Calculations on PdAg (P-6m2) with revTPSS (remark: doubtful: it includes the strain energy of another functional's geometry) yield a ΔH_f of -0.04 eV per atom.